With r2SCAN+rVV10, we obtain for PbLa$_{2}$S$_{4}$ (lead lanthanum sulfide) (I$\bar{4}$2d) a lowest Γ-point optical vibrational wavenumber of 37 1/cm and a highest optical phonon frequency for q → 0 including the nonanalytic term of 295 1/cm. Calculations on Cd$_{3}$TeO$_{6}$ (cadmium orthotellurate) (R$\bar{3}$) with r2SCAN+rVV10 yield a net spin moment of 0.00 Bohr magnetons per atom. Calculations on CaCl$_{2}$IK (Cmcm) with r2SCAN meta-GGA yield a r2SCAN high-frequency relative permittivity of 2.89. Calculations on Na$_{2}$ScInO$_{4}$ (sodium scandium indium oxide) (R$\bar{3}$m) with r2SCAN+rVV10 yield a heat of formation of -2.54 eV per atom.